Simulation summary

We ran r2SCAN+D4 on beta-Cu2HgI4 (I-42m, No. 121) and found that its formation energy is -0.25 eV per atom.